First-principles data

[rMS-RPBEl] BiLuLi₂Te₄ (P2/m): ΔEf = -0.89 eV per atom
[HSE06 hybrid DFT] ZnIn₂Ba₃ (P4/mmm): ΔEf = -0.34 eV per atom
[GGA-PBEsol] WMoSi2C4 (P3m1): ΔEf = 0.19 eV per atom
[WC] AlRbC₂O₆ (R3̄) (remark: doubtful: it includes the strain energy of another functional's geometry): ΔEf = -1.99 eV per atom
[TM] ordered In₀.₇₅Ga₀.₂₅ (Pm3̄m): ΔEf = 0.03 eV per atom
[HSE06 hybrid DFT] RhLiCs₂Br₆ (P3̄m1): ΔEf = -1.47 eV per atom
[r2SCAN meta-GGA] lead titanium oxide (P2₁/m): ΔEf = -2.53 eV per atom [measured: PbTiO3 (macedonite, P4mm): formation enthalpy = -1198.7 kJ/mol (298.15 K)]
[r2SCAN+D3(BJ)] W₂TaC₂ (Immm): ΔEf = -0.22 eV per atom
[HSE06 hybrid DFT] HgCu₂SiSeTe₃ (Cm): ΔEf = -0.28 eV per atom
[PBEsol+SOC] BiTeF (P6₃mc): ΔEf = -1.07 eV per atom
[MACE-MPA-0 (machine-learned potential)] RuYO₃ (Pnma): ΔEf = -2.29 eV per atom
[r2SCAN meta-GGA] anti-Ruddlesden-Popper Bi₂Ba₄O: ΔEf = -1.70 eV per atom
[HSE06 hybrid DFT] CaYPdAg (F-43m): ΔEf = -0.56 eV per atom
[r2SCAN meta-GGA] BaRhZn2 (R-3m): ΔEf = -0.37 eV per atom
[r2SCAN meta-GGA] MoW₃S₇O (Pm) (remark: doubtful: it includes the strain energy of another functional's geometry): ΔEf = -1.02 eV per atom
[mBEEF] ZnAgPdSc (F4̄3m): ΔEf = -0.56 eV per atom
[HSE06 hybrid DFT] NiCoRh₈ (P2/m) (remark: doubtful): ΔEf = -0.07 eV per atom
[GGA-PBEsol] Ti2CoRuPt2Al2 (C222): ΔEf = -0.84 eV per atom
[r2SCAN+D3(BJ)] BiGa₂SbSe₄Te₂ (Cm): ΔEf = -0.34 eV per atom
[GGA-PBEsol] Ti2NbSi2 (P4/mbm): ΔEf = -0.83 eV per atom
[AM05] PtSnGe (F4̄3m): ΔEf = -0.40 eV per atom
[r2SCAN meta-GGA] Nb₆As₅P (P6̄2m): ΔEf = -0.84 eV per atom
[r2SCAN meta-GGA] CuNa₂RbO₂ (Pnnm): ΔEf = -1.22 eV per atom
[PBEsol+D3] Al₂Ba₂O₅ (I4̄2m): ΔEf = -3.04 eV per atom
[r2SCAN meta-GGA] Al₂Pt₂CoLa (Cccm): ΔEf = -0.89 eV per atom
[DFT-LDA] In4NP2As (Cm) (remark: doubtful: it includes the strain energy of another functional's geometry): ΔEf = -0.11 eV per atom
[GGA-PBEsol] HgZn4TeS4 (P1): ΔEf = -0.61 eV per atom
[GGA-PBEsol] ordered SrScIn₀.₇₅Ga₀.₂₅ (I4mm): ΔEf = -0.35 eV per atom
[PET-OMAD-S (machine-learned potential)] ordered K₀.₅Rb₀.₅NaCdTe₂ (C222): ΔEf = -0.75 eV per atom
[r2SCAN meta-GGA] Au10ZnAg (C2/m): ΔEf = -0.07 eV per atom
[HSE06 hybrid DFT] CaSO₂ (Aea2): ΔEf = -1.88 eV per atom
[OFR2] Al₄CuPd₂ (P4/mmm) (remark: doubtful: it includes the strain energy of another functional's geometry): ΔEf = -0.58 eV per atom